First-principles data

monoclinic NbSbO5 in Cc
functional: DFT-r2SCAN
B_0: 39 GPa